compound; symmetry; system; functional; remark; result
hydroxylated m-HfO₂(1̄11) with 2.3 terminal OH, 2.3 bridging OH and 2.3 H₂O per nm²; -; "F atom (bonded to Hf of the surface; accepting 2 H bonds from O) of reacted HF (split into F (on Hf) and H (on O)), θ = 0.76 nm⁻²"; r2SCAN ΔSCF on r2SCAN+rVV10 geometries; "not checked against measurements; other products may be lower"; "F 1s XPS chemical shift referenced to the F atom bonded to H in the free HF molecule -4.86 eV; initial-state contribution to the F 1s core-level shift relative to F bonded to H in gas-phase HF -1.22 eV; final-state relaxation contribution to the F 1s chemical shift from fluorine bonded to hydrogen in the free HF molecule -3.64 eV"
GaSb; -; substitutional Rh impurity at the Ga site (Rh_Ga); DD-RSH-CAM; "an unsure finite-size correction; a lower state may be missing; unreliable, as a larger cell changes the relaxation energy greatly"; "relaxation energy for electron capture in charge state 0 0.14 eV; mean phonon energy ħω for electron capture at q = 0 17 meV"
low-density amorphous InGaZnO₄ (5.24 g/cm³); -; "O atom (neighbours Ga at 1.84 Å (which has 4 O), Ga at 1.97 Å (5 O), Zn at 2.03 Å (5 O), In at 2.64 Å (5 O); 2.25 Å from the defect) at an O vacancy (charge +2; the missing O was bonded to 1 In and 2 Ga; nearest metals Ga at 2.0 Å, In at 2.6 Å, Zn at 2.8 Å, Ga at 2.8 Å and Ga at 3.2 Å)"; LAK with a full core hole on r2SCAN geometries; "such values missed their lab check; a learned potential made the glass; includes a lasting rearrangement of the glass"; "E_onset(with defect) − E_onset(without defect) for the same atom's O K-edge absorption -0.24 eV; O K-edge NEXAFS centroid shift referenced to the same atom without the defect -0.22 eV"
polar orthorhombic (Pca21) HfO2 with Y on 6.25% of the cation sites and compensating vacancies on 1.56% of the O sites; -; (111) film at +1% biaxial strain, one quasi-random Hf30Y2O63 cell, lowest unconstrained path found for polarization reversal in 32 formula units; HSE06 on r2SCAN+rVV10 geometries; "not checked against measurements; the saddle is unconfirmed"; ferroelectric switching barrier 39.5 meV per formula unit
aqueous oxidation of the Ge-Si bond of Ge(OH)2-Si on an edge of a ten-atom cage cut from silicon and capped with H, as on a (100) face, with Si elsewhere (a cluster model of SiGe) by peracetic acid; -; 3 additional explicit water molecules, 1 M etchant, stepwise oxidation; r2SCAN-D4/SMD//B3LYP-D4; "this method missed its lab check; ωB97M-V's barriers for Ge and SiGe are far above those from measured etch rates"; "overall free-energy barrier ΔG‡ (25 °C, largest climb from the reactants or any earlier minimum) 86.1 kJ/mol; lg(k/s⁻¹) per bond from Eyring theory at 25 °C and c(etchant) = 1 mol/L -2.3"
dissociation of adsorbed SiH₃Cl into adsorbed SiH₂Cl and H on CH₂CHCH₂-precovered Ni/Si-terminated NiSi(111) (1.7 CH₂CHCH₂/nm²); -; surface cell area 1.16 nm²; optB88-vdW//rev-vdW-DF2; not checked against measurements; reaction energy with each species adsorbed separately -1.24 eV
(110) surface of molybdenum, initially bare, with 1.2 fluorine atoms added per square nanometer; -; recoil ejection of MoF from the surface, outward-normal kick to the whole MoF group incl. shared ligands, 10 Mo-Mo and 2 F-Mo bonds to the surface, Mo 1.48 Å below the highest atom, 0.84 nm² cell, 0 K, single trajectory at 9.008 eV recoil; r2SCAN molecular dynamics; -; "MoF height at 144.28 fs relative to its initial position 3.53 angstrom; MoF height at 185.59 fs relative to its initial position 4.01 angstrom; MoF height at 240.6 fs relative to its initial position 4.51 angstrom"
HfZrO₄; Pc, No. 7; pair made of a substitutional N impurity at the O site and a substitutional Mg impurity at the Hf site (N_O–Mg_Hf), polar orthorhombic phase, Hf and Zr in alternate (001) planes, charge +2, at a 3-fold site of O, C1 symmetry, local vibrational mode: the highest of 2; r2SCAN; its lab check passed, but had no case like this; isotopic shift in harmonic frequency on replacing the defect's ¹⁴N with ¹⁵N -22.8 cm-1